Computed values

Hf4TiN5 (space group I4/m, tetragonal) by r²SCAN -> formation energy from the elements -1.89 eV atom⁻¹
Cd4S3Cl2 (space group I-4m2) by r2SCAN+rVV10 -> total magnetic moment per atom 0.00 μ_B/atom
Zn3Ga10As4Te12 (space group P-43n, cubic) by HSE -> calculated band gap 1.21 eV
NaHf4Cu2Si4P2Se2Cl (space group I4/mmm) by r2SCAN+rVV10 -> formation energy from the elements -1.02 eV atom⁻¹
Mg5Pd2Pt4Hg (space group P4/mmm, tetragonal), (001) facet by BEEF-vdW, on RPBE's structures -> H adsorption energy (BEEF-vdW) -0.02 eV
Ir4GaGe3 (space group Pm, monoclinic), (011) facet by RPBE -> E_ads(O) from RPBE 1.36 eV
YBi3O6 (space group C2, monoclinic) by r²SCAN -> total magnetic moment per atom 0.00 μ_B/atom
Pb2AcBr2F5 (space group P4/nmm, tetragonal), (103) facet by r2SCAN+rVV10 -> surface energy 0.56 J/m²
Ac2Mo3O12 (space group C2/c, monoclinic) by r²SCAN -> atomic volume 16.3 Å³/atom
L21 YCu2In by r²SCAN -> elastic shear modulus 42 GPa, Young's modulus (Y) 110 GPa
LiCa4YMg2S8 (space group C2/m, monoclinic) by r²SCAN -> theoretical density 2.76 g/cm3, E_compound − E_competing phases 30 meV per atom, cohesive energy per atom 4.71 eV atom⁻¹
MoMn2FeSn8 (space group P422, tetragonal) by r²SCAN -> elastic shear modulus 46 GPa, Young's modulus (Y) 113 GPa
MgS2O7 (space group Pa-3, cubic) by DD-RSH-CAM -> calculated smallest vertical gap relative to the band gap Eg, both from DD-RSH-CAM 0.01 eV
CuNbS3 (space group Pnma, orthorhombic), (001) facet by r²SCAN -> VBM depth below vacuum 5.71 eV
LiGaO2 (space group Pna21), neutral O vacancy by r²SCAN -> change in total supercell magnetisation on introducing a vacancy 0.00 Bohr magnetons
CdInPS (space group R3m, rhombohedral), Si_P center by r2SCAN, against HSE06's band edges -> donor depth below Ec 1.20 eV, min(ET − EV, EC − ET) for the deepest defect level 0.33 eV, Si acceptor binding energy measured from the VBM 0.33 eV